an extra Ta atom in amorphous Si3N4, charge +2, mean over cells' lowest sites
functional: DFT-r2SCAN
remark: this method missed its lab check; a learned potential made the glass; the guest binds to a flaw of the glass in some cells
distance from Ta to its nearest atom: 2.00 Å